ordered Ga0.5In0.25Al0.25P (P3m1), P3m1-ordered, unlike-pair fraction 40% by HSE06@PBE => calculated E_gap 1.71 eV
SnHfO4 (Cmmm), -2.4% uniaxial strain parallel to [100] by HSE06@PBE => calculated E_gap 4.35 eV
Y2SSe2 (P-6m2) by HSE06@PBE => calculated E_gap 1.82 eV
CaPb2AsBi (P3m1) by SCAN => calculated E_gap 0.00 eV